Compound	Case	Theory	Remark	As 3d core-level shift with respect to the mean binding energy in the In₀.₅Ga₀.₅As interior [eV]
Al2O3 on As-terminated In0.5Ga0.5As(001)	As atom (bonded to 1 Al at 2.42 Å, 1 As at 2.52 Å, 1 Ga at 2.64 Å and 1 In at 2.66 Å; 1.3 Å into the In0.5Ga0.5As from the interface) in a stack	HSE06 ΔSCF	atoms' shifts narrowly missed their lab check; one small model of the interface; the alloy is an ordered stand-in	0.08